Task: estimate the r²SCAN result for IrNd2La (No. 62) (remark: 4f moments left out).
Answer: net magnetization 0.1 Bohr magnetons per atom

Q: What does r²SCAN give for Ga5CoTi (No. 123)?
A: The net magnetization is 0.0 Bohr magnetons per atom.

Task: estimate the r²SCAN result for Cd3HgGe2Si2P8 (No. 81).
Answer: net magnetization 0.0 Bohr magnetons per atom

Task: estimate the r²SCAN result for rock-salt SrO.
Answer: net magnetization 0.0 Bohr magnetons per atom